Relaxed structures from a DFT study of the gas-phase protolysis Ti(OH)Cl3 + H2O → Ti(OH)2Cl2 + HCl

They can include metastable forms and fragments. Learned potentials proposed many of the starting structures.

A free molecule (3 Cl, 1 H, 1 O and 1 Ti atoms, singlet), relaxed in ωB97X-D3(BJ):
6
pbc="F F F"
Ti -0.074 -0.284 -0.223
Cl -0.416 0.972 -1.963
Cl -1.952 -1.223 0.351
Cl 1.415 -1.804 -0.68
O 0.496 0.722 1.082
H 0.531 1.617 1.433

The reactants' complex (3 Cl, 3 H, 2 O and 1 Ti atoms, singlet), relaxed in ωB97X-D3(BJ):
9
pbc="F F F"
Ti 0.307 0.033 0.423
Cl 0.462 1.71 -1.062
Cl -1.659 -0.555 1.297
Cl 1.778 -1.583 0.311
O 0.932 0.974 1.756
H 1.092 1.888 2.012
O -0.639 -0.933 -1.422
H -1.521 -1.267 -1.201
H -0.75 -0.267 -2.115
